- MgHf2Cu2 (space group No. 127): r²SCAN unscreened intraband plasma energy 3.19 eV, lowest unscreened intraband plasma energy over electric-field directions 2.39 eV, ħω of the lowest plasmon 15.37 eV, plasmonic quality factor −ε_1/ε_2 at 633 nm 0.22, solar absorptivity of the opaque material 40 %, visible light transmission (VLT) through a 10 nm film 25 %
- CeYGeCl2 (space group P3m1): r2SCAN+rVV10 average atomic basin volume of cerium from Bader analysis 21.9 Å³, average atomic basin volume of yttrium from Bader analysis 16.4 Å³, average atomic basin volume of germanium from Bader analysis 34.4 Å³, average atomic basin volume of chlorine from Bader analysis 32.3 Å³
- GaTiF5 (space group C2/c): r2SCAN+U energy above hull (E_hull) 169 meV/atom, mass per unit volume 3.25 g/cm³
- Rb7AuO2I2 (space group No. 44): r2SCAN+rVV10 nearest-neighbour Rb–O distance 2.53 Å, nearest-neighbour Rb–Au distance 3.48 Å, nearest-neighbour Rb–I distance 3.58 Å